Calculated properties

At the DFT-PBEsol level, the (100) surface of CuCd2InS4 [I-42m] (5.6 Å film) shows a conduction band minimum below the vacuum level of 3.86 eV.
According to vdW-DF-cx, the SrAc<sub>2</sub>S<sub>2</sub>H<sub>4</sub> (100) surface [I4/mmm] (4.2 Å film) has a conduction band minimum below the vacuum level of 2.15 eV.
According to HISS, the CsScMnBr<sub>6</sub> (11-20) surface [P312] (6.8 Å film) has a conduction band minimum below the vacuum level of 3.01 eV.
At the DFT-r2SCAN level, a 2D sheet of SnAs shows a conduction band minimum below the vacuum level of 4.10 eV.
At the DFT (LDA) level, the Ba<sub>2</sub>OHI (100) surface [C2/m] (12.2 Å film) shows a conduction band minimum below the vacuum level of 1.80 eV.
At the DFT-r2SCAN level, the (110) surface of Mg2STe [I-42d] (8.6 Å film) shows a conduction band minimum below the vacuum level of 2.91 eV.
At the r2SCAN+D3(BJ) level, a 2D sheet of ZrSeHI [R3m] (1 layer) (remark: doubtful) shows a conduction band minimum below the vacuum level of 2.64 eV.
At the DFT-PBEsol level, the Ba<sub>2</sub>MgAsSb (100) surface [Cmc2<sub>1</sub>] (4.7 Å film) shows a conduction band minimum below the vacuum level of 1.54 eV.
According to sX-LDA, a (11-20) surface slab of RbBS<sub>2</sub> (about 8 Å thick) has a conduction band minimum below the vacuum level of 1.28 eV.
According to rSCAN, the AlB<sub>2</sub>As<sub>3</sub> (100) surface [I-4m2] (3.5 Å film) has a conduction band minimum below the vacuum level of 4.00 eV.
At the HISS level, a (001) surface slab of YAgS<sub>2</sub> (about 12 Å thick (on the ordered crystal's own axes), with O for the outermost S) shows a conduction band minimum below the vacuum level of 1.87 eV.
According to rVV10, a 2D sheet of HfSSe [Cm] (1 layer) has a conduction band minimum below the vacuum level of 5.11 eV.
According to DFT-PBEsol, a neutral S monovacancy (V<sub>S</sub>) (site 5 of 6) in a sheet of Sb<sub>3</sub>AsS<sub>6</sub> (40-atom cell) (remark: doubtful) has a conduction band minimum below the vacuum level of 4.51 eV.
At the DFT-PBEsol level, the HgSnS (010) surface [P2<sub>1</sub>/m] (11.9 Å film) shows a conduction band minimum below the vacuum level of 4.18 eV.
At the HSE03 level, a (110) film of SnSe (about 8 Å thick) shows a conduction band minimum below the vacuum level of 3.76 eV.
According to DFT-PBEsol, the KPbF<sub>2</sub>Br (100) surface [Cmcm] (5.9 Å film) has a conduction band minimum below the vacuum level of 2.59 eV.
According to HSE12s, the CdS (11-20) surface [R3m] (10.3 Å film) has a conduction band minimum below the vacuum level of 3.96 eV. When CdS (P63mc) is measured, the electron affinity is 4.5 eV (approximate value).
At the DFT-r2SCAN level, the Ca<sub>2</sub>BN<sub>2</sub>Cl (001) surface [Pnma] (9.0 Å film) shows a conduction band minimum below the vacuum level of 2.55 eV.
At the DFT-HSE06 level, the (11-20) surface of In4P3Sb [R3m] (8.5 Å film) shows a conduction band minimum below the vacuum level of 3.70 eV.
According to DFT-PBEsol, the BaZrF<sub>6</sub> (110) surface [Cmme] (12.6 Å film) has a conduction band minimum below the vacuum level of 2.08 eV.
According to rVV10, a 2D sheet of Bi<sub>2</sub>Sb<sub>2</sub>STe<sub>5</sub> [P2/m] (2 layers) has a conduction band minimum below the vacuum level of 4.76 eV.
According to DFT-r2SCAN, the ScInAl<sub>2</sub>N<sub>4</sub> (010) surface [C2/m] (7.6 Å film) has a conduction band minimum below the vacuum level of 4.12 eV.
At the optPBE-vdW level, the Ga<sub>5</sub>NPAs<sub>3</sub> (100) surface [Imm2] (7.6 Å film) shows a conduction band minimum below the vacuum level of 4.75 eV.
At the PBEsol+D3 level, the SrAu<sub>2</sub>SiSe<sub>4</sub> (100) surface [I222] (13.1 Å film) shows a conduction band minimum below the vacuum level of 3.65 eV.